Computed values

We ran PBEsol on wz-GaN with a cation-site In concentration of 16.7% ((0001) layer biaxially strained by -2%, one Ga40In8N48 quasirandom cell, no configurational averaging) (remark: not checked against measurements) and found that its open-circuit LA velocity along c, v_L^D is 7.72 km/s. When the aq. reaction forming Si(OH)3(NH2) plus Si(OH)4 from H2O plus Si(OH)3(NHSi(OH)3) (1 M undissociated species in pure water, implicit solvent only) is calculated with DLPNO-CCSD(T)/CBS//B3LYP-D4 plus ωB97M-V/SMD solvation (remark: checked against only a few measurements), the Gibbs free energy of reaction at 25 °C is -40.2 kJ/mol.